Computed values

According to r2SCAN meta-GGA, SnSTe [P2/m] has a density of states within about 0.2 eV of the Fermi level of 0.151 states/eV per atom.

According to DFT (PBEsol), MgZr4In5 [P4/mmm] has a density of states within about 0.2 eV of the Fermi level of 0.580 states/eV per atom.

At the HSE06 hybrid DFT level, HfAu4 [I4/mmm] (on the lattice of NbAu4) shows a density of states within about 0.2 eV of the Fermi level of 0.448 states/eV per atom.

According to MS-PBEl, Nb2AlC MAX phase [P63/mmc] has a density of states within about 0.2 eV of the Fermi level of 0.384 states/eV per atom.

At the DFT-LDA level, ZrTi2VC4 [C2/m] shows a density of states within about 0.2 eV of the Fermi level of 0.283 states/eV per atom.

At the LDA (VWN) level, Pd6NiBi [P4/mmm] shows a density of states within about 0.2 eV of the Fermi level of 1.486 states/eV per atom, a spin polarisation near the Fermi level of -38.09 % and a largest spin moment on one atom of 0.630 μB.

According to HSE06 hybrid DFT, SiSTe [P2/m] has a density of states within about 0.2 eV of the Fermi level of 0.120 states/eV per atom.

According to r2SCAN+D3(BJ)-ATM, Hf2Pd3Au4 [C2/m] (+1.6% uniaxial strain along [010]) has a density of states within about 0.2 eV of the Fermi level of 0.314 states/eV per atom.

At the HSE06 hybrid DFT level, TiPt2Se5Te [P3m1] shows a density of states within about 0.2 eV of the Fermi level of 0.103 states/eV per atom.

According to DFT-LDA, PuCoC2 [Amm2] has a density of states within about 0.2 eV of the Fermi level of 1.843 states/eV per atom, a mean Fermi velocity of 0.815 10⁵ m/s, a spin polarisation near the Fermi level of 85.52 % and a largest spin moment on one atom of 4.671 μB.

According to HSE06 hybrid DFT, SrY3Mg4 [P4/mmm] (on the lattice of SrCa3Mg4) has a density of states within about 0.2 eV of the Fermi level of 0.873 states/eV per atom.

According to DFT (PBEsol), FeCo2PtN [P4/mmm] (at 3 GPa) has a density of states within about 0.2 eV of the Fermi level of 0.851 states/eV per atom, a spin polarisation near the Fermi level of -56.87 %, a largest spin moment on one atom of 2.554 μB, a magnetocrystalline anisotropy (positive for an easy axis) of -0.047 meV/atom, a magnetocrystalline anisotropy per volume (positive for an easy axis) of -0.707 MJ/m³ and an orbital moment of the most magnetic element of 0.034 μB.

At the PBEsol+SOC level, rock-salt CoO [Fm-3m] (remark: not the ground state) shows a density of states within about 0.2 eV of the Fermi level of 1.979 states/eV per atom, a largest spin moment on one atom of 2.357 μB and a largest orbital moment on one atom, in size of 0.176 μB. Measurements on CoO (Fm-3m) find an ordered moment of 3.8 μB (for Co, bulk).

At the DFT (PBEsol) level, PdAu2Zn2 [R-3m] shows a density of states within about 0.2 eV of the Fermi level of 0.235 states/eV per atom.

At the DFT (PBEsol) level, LaPtGaN [P4/nmm] (+2.4% uniaxial strain along [100]) shows a density of states within about 0.2 eV of the Fermi level of 0.333 states/eV per atom, an energy relative to the unstrained cell of 2.455 meV/atom and a uniaxial stress, positive in tension of 2.082 GPa.

At the DFT (PBEsol) level, DyIrInGa4 [P4/mmm] shows a density of states within about 0.2 eV of the Fermi level of 1.166 states/eV per atom, a spin polarisation near the Fermi level of -77.13 % and a largest spin moment on one atom of 4.616 μB.

At the OFR2 level, MoFe2Pt3 [P4/mmm] (-2.4% biaxial strain in the (001) plane) shows a density of states within about 0.2 eV of the Fermi level of 0.643 states/eV per atom, a spin polarisation near the Fermi level of -6.29 % and a largest spin moment on one atom of 2.921 μB.

According to DFT (PBEsol), TiPtGe [P4/nmm] (+1.5% biaxial strain in the (001) plane) has a density of states within about 0.2 eV of the Fermi level of 0.361 states/eV per atom, an energy relative to the unstrained cell of 5.393 meV/atom and a mean in-plane stress, positive in tension of 3.184 GPa.

At the HSE06 hybrid DFT level, ZrMoSi [P-62m] shows a density of states within about 0.2 eV of the Fermi level of 0.812 states/eV per atom.

At the DFT-LDA level, La2MnAlO6 [P4/mmm] shows a density of states within about 0.2 eV of the Fermi level of 0.169 states/eV per atom, a spin polarisation near the Fermi level of 97.93 % and a largest spin moment on one atom of 3.727 μB.

According to BLYP, MgTaCo6 [P4/mmm] has a density of states within about 0.2 eV of the Fermi level of 1.294 states/eV per atom, a spin polarisation near the Fermi level of -88.22 % and a largest spin moment on one atom of 1.586 μB.

According to r2SCAN-L, MgCd3Ga5 [Fmm2] has a density of states within about 0.2 eV of the Fermi level of 0.368 states/eV per atom.

At the PBEsol+SOC level, FeTlAl [I4mm] shows a density of states within about 0.2 eV of the Fermi level of 0.977 states/eV per atom, a largest spin moment on one atom of 1.364 μB and a largest orbital moment on one atom, in size of 0.056 μB.

At the r2SCAN-L level, 1T-MnTe2 [P-3m1] shows a density of states within about 0.2 eV of the Fermi level of 0.425 states/eV per atom, a mean Fermi velocity of 5.423 10⁵ m/s, a spin polarisation near the Fermi level of 62.21 % and a largest spin moment on one atom of 3.331 μB. Experimentally, MnTe2 (pyrite, Pa-3) has an ordered moment of 5 μB (for Mn).

According to SOGGA, BaHfP2 [P4/nmm] (on the lattice of BaTiP2) has a density of states within about 0.2 eV of the Fermi level of 0.075 states/eV per atom.

At the r2SCAN meta-GGA level, Ta2Nb2SiC2 [R3m] (+2.4% biaxial strain in the (0001) plane, other dimensions held) shows a density of states within about 0.2 eV of the Fermi level of 0.596 states/eV per atom and a mean in-plane stress, positive in tension of 10.44 GPa.

At the DFT-LDA level, Co2Ag3Ru3 [Amm2] shows a density of states within about 0.2 eV of the Fermi level of 1.317 states/eV per atom, a spin polarisation near the Fermi level of 3.35 % and a largest spin moment on one atom of 0.450 μB.

According to DFT (PBEsol), In2O2Te [I4/mmm] (on the lattice of Bi2O2Te) has a density of states within about 0.2 eV of the Fermi level of 0.433 states/eV per atom, an elastic constant C11 of 77.78 GPa, an elastic constant C12 of 68.25 GPa, an elastic constant C13 of 8.04 GPa, an elastic constant C33 of 29.70 GPa and an elastic constant C44 of -49.10 GPa.

At the r2SCAN+rVV10 level, ZrCo5Al2 [R-3m] (remark: doubtful: the run may have ended in a false, metastable or unconverged electronic or spin state) shows a density of states within about 0.2 eV of the Fermi level of 0.627 states/eV per atom, a spin polarisation near the Fermi level of 4.99 % and a largest spin moment on one atom of 1.672 μB.

At the SCAN+rVV10 level, FePt4Zn [P4/mmm] (-3% biaxial strain in the (001) plane) shows a density of states within about 0.2 eV of the Fermi level of 0.472 states/eV per atom, a spin polarisation near the Fermi level of -21.31 %, a largest spin moment on one atom of 3.217 μB, an energy relative to the unstrained cell of 30.33 meV/atom and a mean in-plane stress, positive in tension of -12.56 GPa.

According to DFT (PBEsol), SmCoSi [P4/nmm] (at 3 GPa) has a density of states within about 0.2 eV of the Fermi level of 3.045 states/eV per atom, a spin polarisation near the Fermi level of 77.61 % and a largest spin moment on one atom of 5.465 μB.

At the DFT (PBEsol) level, NbAu3Zn2 [P4/mmm] shows a density of states within about 0.2 eV of the Fermi level of 0.411 states/eV per atom.